{"formula": "Ag2CdSiSe2S2", "sg": "C2", "case": "(001) face, top layer a half-occupied layer of Cd, then Se", "xc": "r2SCAN", "change in distance of the outermost Cd atoms from the slab midplane on relaxation [Å]": -1.35}
{"formula": "Zn2OSe", "sg": "I-42d", "case": "(101) face, top layer a half-occupied layer of Zn, then Se", "xc": "r2SCAN", "change in distance of the outermost Zn atoms from the slab midplane on relaxation [Å]": -0.57}